Task: estimate the DFT-r2SCAN result for Fe2CuGe (space group F-43m).
Answer: net spin moment 0.00 Bohr magnetons per atom

Q: What does at 0 K, r2SCAN+rVV10 give for NaVO3 (space group R3c)?
A: The maximum clamped Pockels coefficient r^S is 23.05 pm/V, the maximum clamped electro-optic figure of merit n³r is 258.9 pm/V and the max. n³r^S/ε (ε parallel to the field) is 17.55 pm/V.